Calculated properties

one adsorbed Ir atom on an Nb(100) substrate by transition-state theory on r2SCAN+rVV10 (remark: this method missed its lab check on barriers; the prefactor is assumed, and may be tenfold off) => Γex per path for adatom exchange with a surface atom at 25 °C 4.3e-13 s⁻¹, Γex per path for adatom exchange with a surface atom at 100 °C 4e-08 s⁻¹, Γex per path for adatom exchange with a surface atom at 250 °C 0.019 s⁻¹, Γex per path for adatom exchange with a surface atom at 400 °C 26 s⁻¹
one adsorbed Mn atom on an Ir(110) substrate by transition-state theory on PBEsol (remark: the same calculation in r2SCAN+rVV10 missed its lab check on barriers; the prefactor is assumed, and may be tenfold off) => Γex per path for adatom exchange with a surface atom at 25 °C 8e-08 s⁻¹, Γex per path for adatom exchange with a surface atom at 100 °C 0.00067 s⁻¹, Γex per path for adatom exchange with a surface atom at 250 °C 20 s⁻¹, Γex per path for adatom exchange with a surface atom at 400 °C 6000 s⁻¹
isolated Mo adatom on Al(111) with 25% Mn in the top layer by transition-state theory on RPBE (remark: not checked against measurements; the search for paths was incomplete; a lower route may have been missed; the adatom is metastable, as it's lower once it enters or rearranges the surface; the adatom is partly embedded, or the surface buckles under it; the added element's arrangement is assumed; the prefactor is assumed, and may be tenfold off) => Γex per path for adatom exchange with a surface atom at 25 °C 3.6e+06 s⁻¹, Γex per path for adatom exchange with a surface atom at 100 °C 8.1e+07 s⁻¹, Γex per path for adatom exchange with a surface atom at 250 °C 3e+09 s⁻¹, Γex per path for adatom exchange with a surface atom at 400 °C 2.4e+10 s⁻¹
one adsorbed Cu atom on an Ag(100) substrate by transition-state theory on PBEsol with r2SCAN+rVV10's prefactor (remark: the same calculation in r2SCAN+rVV10 missed its lab check on barriers; the prefactor is assumed, and may be tenfold off) => Γex per path for adatom exchange with a surface atom at 25 °C 1300 s⁻¹, Γex per path for adatom exchange with a surface atom at 100 °C 110000 s⁻¹, Γex per path for adatom exchange with a surface atom at 250 °C 1.5e+07 s⁻¹, Γex per path for adatom exchange with a surface atom at 400 °C 2.5e+08 s⁻¹
one adsorbed Os atom on an Rh(110) substrate by transition-state theory on r2SCAN+rVV10 with PBEsol's prefactor (remark: this method missed its lab check on barriers; functionals disagree on its spin; the slab's magnetism may be an artefact; the prefactor is assumed, and may be tenfold off) => Γex per path for adatom exchange with a surface atom at 25 °C 1000 s⁻¹, Γex per path for adatom exchange with a surface atom at 100 °C 70000 s⁻¹, Γex per path for adatom exchange with a surface atom at 250 °C 8.9e+06 s⁻¹, Γex per path for adatom exchange with a surface atom at 400 °C 1.3e+08 s⁻¹